Within PBEsol, β-GaAlO3(100) [C2/m, #12] (thickness t = 11.8 Å) is found to have an EA of 4.1 eV.
Within LDA, thortveitite-type Sc2Si2O7(110) (thickness t = 10.1 Å) is found to have an ionization potential of 7.5 eV.
A neutral Ni-on-Al antisite (next to 8 Al and 4 Ni) in NiAl5 [P2/m, #10] (36-atom simulation cell) was studied in r²SCAN, where its average outward displacement of the defect's nearest neighbors equals -0.037 Å and its maximum atomic displacement in the host lattice equals 0.202 Å.
YMnAl [P4/nmm] was studied in PBEsol, where its heat of formation equals -0.2 eV per atom.
A sheet of HfSe2 was studied in PBEsol, where its ionization potential equals 5.5 eV.
The (11-20) surface of CoPtCu [P3m1] (4.0 Å film) was studied in SevenNet-l3i5 (machine-learned potential), where its surface energy equals 1.9 J/m^2.
ordered AgBr0.5I0.5(100) [C2/m, #12] (thickness t = 12.8 Å) was studied in revPBE (remark: doubtful: the cells may differ in a second way, such as a distortion that only some of them made, so their differences needn't come from the stated change), where its ionization potential equals 5.1 eV.
Within HSE06@PBE, InGaAlP3(010) [Imm2, #44] (thickness t = 4.0 Å) is found to have a calculated VBM–CBM gap of 2.5 eV.